DFT results

Calculations on a (100)-oriented surface of Sc2Si3 [No. 43] (4.5 Å film) with SevenNet-0 (machine-learned potential) yield a surface energy of 1.09 J/m².
Calculations on a W substitutional on Hf in HfCoSi [No. 62] (1 in 8) with r2SCAN meta-GGA yield a substitution energy E_sub of 1.25 eV.
With HSE03, we obtain for a (110)-oriented surface of InAl5 [No. 123] (10.4 Å film) a WF of 4.18 eV.
Calculations on an Al substitutional on In in SrPt4In [No. 216] (1 in 4) with DFT (PBEsol) yield a density of states N(E) averaged over approximately EF ± 0.4 eV of 0.448 states/eV per atom.
Calculations on a (100) slab of ZrPd2Cu (about 8 Å thick ({110} on the underlying tetragonal axes)) with HSE06 hybrid DFT yield a calculated band-gap energy of 0.00 eV.
With r2SCAN+SOC, we obtain for CaMgIn [P4/nmm] (remark: doubtful) a density of states N(E) averaged over approximately EF ± 0.2 eV of 0.408 states/eV per atom.
With DFT (PBEsol), we obtain for Hf4Zr4Ir4Co3Ni [No. 215] (remark: not the ground state) an E_form of -0.61 eV atom⁻¹.
With HSE06 hybrid DFT, we obtain for the (001) surface of Ca3CrN3 [Cmcm] (10.0 Å film) a magnetic moment per atom of 0.14 Bohr magnetons per atom.
Calculations on a (11-20)-oriented surface of Ta4SnC2P [No. 187] (6.5 Å film) with HSE06 hybrid DFT yield a calculated band-gap energy of 0.00 eV.
Calculations on the (100) surface of CrB [Cmcm] (8.7 Å film) with HSE06 hybrid DFT yield a density of states N(E) averaged over approximately EF ± 0.2 eV of 0.476 states/eV per atom.
With TM, we obtain for a neutral Hg-on-Li antisite in LiHg2AlSe4 [No. 82] (40-atom cell, from the pure elements) (remark: doubtful: it includes the strain energy of another functional's geometry) an energy of formation of 2.82 eV.
With HSE06 hybrid DFT, we obtain for a Pd substitutional on Co (site 2 of 4) in Zr3Co8In [No. 156] (1 in 24) a density of states N(E) averaged over approximately EF ± 0.4 eV of 0.386 states/eV per atom, a spin polarisation of the electronic states near the Fermi level of 2.27 %, a total spin moment per cell of 35.96 μB and a largest on-site spin moment of 2.057 μB.
Calculations on Pd4Ni2Si7Ge [No. 8] with r2SCAN meta-GGA yield an E_form of -0.28 eV atom⁻¹.
With PET-OMAD-S (machine-learned potential), we obtain for HfRhAs [No. 62] an E_form of -1.01 eV atom⁻¹.
Calculations on zinc metagermanate [No. 62] with DFT (PBEsol) yield an E_form of -1.60 eV atom⁻¹.
With DFT (PBEsol), we obtain for a neutral He interstitial in PdIn [P6/mmm] (36-atom cell, In-rich) an energy of formation of 0.57 eV.
Calculations on Hf4AlP [P4/mcc] with r2SCAN+SOC yield a calculated band-gap energy of 0.00 eV.
Calculations on BaCoAuP [No. 129] with HSE06 hybrid DFT yield a density of states N(E) averaged over approximately EF ± 0.2 eV of 0.348 states/eV per atom, a spin polarisation of the electronic states near the Fermi level of 21.18 % and a largest on-site spin moment of 0.830 μB.
With HSE06 hybrid DFT, we obtain for a (110)-oriented surface of YTaN2O [No. 26] (9.0 Å film) an ionization potential (IP) of 5.02 eV.
Calculations on a (100)-oriented surface of Zr3Ga5 [No. 63] (8.8 Å film) with HSE06 hybrid DFT yield a density of states N(E) averaged over approximately EF ± 0.2 eV of 0.384 states/eV per atom.
With BEEF-vdW, we obtain for a (010) film of Sc3RhGaAl2Sn2 (about 12 Å thick ({10-10} on the underlying hexagonal axes), with Zr for the outermost Sc) a WF of 3.94 eV.
Calculations on MgZr3Ru2 [No. 123] with r2SCAN meta-GGA yield a mean atomic volume of 18.6 Å3/atom.
Calculations on Mo5RuAgAl [No. 25] with r2SCAN meta-GGA yield a cell parameter a of 4.933 Å, a b-axis lattice constant of 4.976 Å and a lattice parameter c of 4.976 Å.
With PET-MAD-S 1.6 (machine-learned potential), we obtain for Ba2Ag2Sn [No. 15] a mean atomic volume of 30.9 Å3/atom.
With GAM, we obtain for a (001)-oriented surface of La4Zn2O [No. 139] (7.3 Å film) a calculated band-gap energy of 0.00 eV.
Calculations on a Ge substitutional on Ga (site 5 of 6) in InGa6P2As5 [No. 44] (1 in 12) with PET-OMat-S (machine-learned potential) yield a substitution energy E_sub of 1.13 eV.
Calculations on GaAl4Sb5 [No. 119] with DFT (PBEsol) (remark: doubtful) yield a mean electronic dielectric constant ε∞ of 13.27 and an orientationally averaged refractive index in the long-wavelength limit of 3.643.
With HISS, we obtain for a Zr substitutional on Hf in HfNiAl5 [No. 123] (1 in 4) a density of states N(E) averaged over approximately EF ± 0.4 eV of 0.280 states/eV per atom.
Calculations on a (001)-oriented surface of KHfO3 [No. 15] (8.3 Å film) with r2SCAN meta-GGA yield a mean distance to the closest neighbouring atom of 2.003 Å, a vertical distance between the film's topmost and bottommost nuclei of 7.548 Å and a minimum interatomic distance of 1.521 Å.
With r2SCAN meta-GGA, we obtain for a (111)-oriented surface of PuRh3 [No. 221] (6.8 Å film) (remark: doubtful) a density of states N(E) averaged over approximately EF ± 0.2 eV of 2.340 states/eV per atom.
Calculations on Ca3AuAl3Ge2 [P31m] with r2SCAN meta-GGA yield a density of states N(E) averaged over approximately EF ± 0.4 eV of 0.175 states/eV per atom.
With DFT (PBEsol), we obtain for FeCu4SeS3 [No. 8] a density of states N(E) averaged over approximately EF ± 0.4 eV of 0.410 states/eV per atom, a spin polarisation of the electronic states near the Fermi level of 37.01 %, a largest on-site spin moment of 2.903 μB and an energy of mixing ΔE_mix (reference states: FeCu4S4 and FeCu4Se4, both in space group I-42m) of 0.902 meV per atom.